Simulation summary

Calculations on a Zn atom (neighbours O at 1.94, 1.96 and 1.98 Å; H at 1.64 Å; nearest metal Zn at 2.85 Å; 1.64 Å from the defect) at interstitial H (charge -1; as H on metal; nearest metals Zn at 1.6 Å, In at 2.1 Å, Zn at 2.1 Å, Ga at 3.0 Å and In at 3.2 Å) in low-density non-crystalline InGaZnO4 (mass density 4.75 g/cm³) with DFT-r2SCAN (remark: not checked against measurements; a learned potential made the glass; usually not the lowest form at this charge; without the cell's charged background, about 0.2 eV higher per unit of positive charge; with the core hole its sign may differ) yield a ΔE_B(Zn 1s, initial state) with respect to the pristine-film Zn average of 0.19 eV and an initial-state zinc 1s core-electron binding energy minus that of the same atom without the defect of -0.09 eV.